Q: What does r2SCAN+rVV10 give for a surface Hf atom (bonded to 6 O, and to C of the adsorbate; 1.6 Å below the adsorbate-free surface's top heavy atom) beside the adsorbed product of the step Ni(CO)4 → Ni(CO)3* + CO on (-111)-oriented monoclinic HfO2 after surface hydroxylation (2.3 × 10¹⁴ terminal and 2.3 × 10¹⁴ bridging OH groups/cm²) (areal coverage of 0.76 per square nanometer) (remark: the product may have lower forms)?
A: The shortest bond length Hf-O is 2.01 Å, the longest bond length Hf-O is 2.29 Å and the bond length Hf-C (to the adsorbate) is 2.90 Å.